Computed values

Calculations on the (11-20) surface plane of LiO (dilithium peroxide) (#187) (6.2 Å thick film) with HSE yield a mean NN distance of 1.689 angstrom, a vertical distance between the film's topmost and bottommost nuclei of 4.716 angstrom and a minimum interatomic distance of 1.472 angstrom.